| Compound | Space group | Method | Average DOS within approximately ±0.4 eV of the Fermi level [states/eV per atom] | Shear modulus (VRH average) [GPa] | Young's modulus (Voigt–Reuss–Hill average) [GPa] | C11 [GPa] | C12 [GPa] | C13 [GPa] |
|---|---|---|---|---|---|---|---|---|
| Al3N2P | P3m1, trigonal | DFT (PBEsol) | 0.068 | 66.40 | 171.7 | 228.4 | 87.59 | 88.26 |